formula, case, functional, minimum W–Ru separation [angstrom], Q_Bader of solute W [e], dilation normal to the GB plane relative to the clean GB [angstrom]
W at the Σ7 (21-30) symmetric tilt boundary about [0001] in hcp Ru, "substitutional (Ru replaced), solute loading 3.28 atoms per nm²", r2SCAN, 2.61, 0.85, 0.04